DFT results

With r2SCAN+rVV10, we obtain for a shorted SrRuO3(001)/BaTiO3(001)/SrRuO3(001) MFM stack (tetragonal P4mm ferroelectric, SrO electrode termination) (17 cation planes thick, ending in TiO2, cubic perovskite SrRuO3 strained to fit the film, abrupt single-domain model, with Zr in place of all the outermost cations at its top interface) (remark: not checked against measurements) an energy difference between the polarities (polarized up minus down) of 0.01 J/m² and a voltage on the top electrode that makes both polarities equally stable (to first order) of -0.03 V.
With r2SCAN+rVV10, we obtain for a shorted FeCAP made of (001)-oriented Pca21 Hf0.5Zr0.5O2 and (111)-oriented, titanium-terminated TiN electrodes (8 cation planes thick, ordered alloy, rock-salt TiN strained to fit the film, abrupt single-domain model, polarization counted from cubic fluorite, with 1/2 N added for each outermost cation at its top interface) (remark: not checked against measurements) an energy difference between the polarities (polarized up minus down) of 0.03 J/m² and a voltage on the top electrode that makes both polarities equally stable (to first order) of -0.03 V.
Calculations on a shorted capacitor of tetragonal (P4mm) PbTiO3 (001) between RuO2-ended SrRuO3(001) electrodes (17 cation planes thick, ending in PbO, cubic perovskite SrRuO3 strained to fit the film, abrupt single-domain model, with Sr in place of all the outermost cations at its top interface) with PBEsol on r2SCAN+rVV10 geometries (remark: not checked against measurements) yield an energy difference between the polarities (polarized up minus down) of -0.09 J/m².
With spin-polarized r2SCAN+rVV10 on geometries relaxed without spin, we obtain for a shorted capacitor of wurtzite Al0.67Sc0.33N (0001) on Pt(111) and under Ti-ended TiN(111) (8 cation planes thick, ordered alloy with zigzag chains of the rarer cation, fcc Pt and rock-salt TiN strained to fit the film, abrupt single-domain model) (remark: not checked against measurements; the top electrode is strained by up to 5.6%) an energy difference between the polarities (polarized up minus down) of 2.90 J/m².
Calculations on a TiC(001)/P4mm-KNbO3(001)/TiC(001) capacitor under short-circuit boundary conditions (16 cation planes thick, ending in NbO2 below and KO above, rock-salt TiC strained to fit the film, abrupt single-domain model) with RPBE on r2SCAN+rVV10 geometries (remark: not checked against measurements; the electrode is strained by up to 8.1%) yield an energy difference between the polarities (polarized up minus down) of -0.10 J/m².
Calculations on a short-circuited capacitor of tetragonal P4mm PbTiO3(001) with Ir-terminated IrAl(001) electrodes (16 cation planes thick, ending in TiO2 below and PbO above, CsCl-type IrAl strained to fit the film, abrupt single-domain model) with PBEsol on r2SCAN+rVV10 geometries (remark: not checked against measurements; the electrode is strained by up to 8.3%) yield an energy difference between the polarities (polarized up minus down) of -0.56 J/m².
Calculations on a short-circuited capacitor of tetragonal P4mm PbTiO3(001) with Rh-terminated RhAl(001) electrodes (16 cation planes thick, ending in TiO2 below and PbO above, CsCl-type RhAl strained to fit the film, abrupt single-domain model) with RPBE on r2SCAN+rVV10 geometries (remark: not checked against measurements; the electrode is strained by up to 7.8%) yield an energy difference between the polarities (polarized up minus down) of -1.87 J/m².
With PBEsol with a finer k-mesh on r2SCAN+rVV10 geometries, we obtain for a shorted capacitor of polar (Pca21) Hf0.5Zr0.5O2 (111) between Ru(0001) electrodes (6 cation planes thick, ordered alloy, hcp Ru strained to fit the film, abrupt single-domain model, polarization counted from cubic fluorite, with 1/2 N added for each outermost cation at its top interface) (remark: not checked against measurements) an energy difference between the polarities (polarized up minus down) of -0.45 J/m².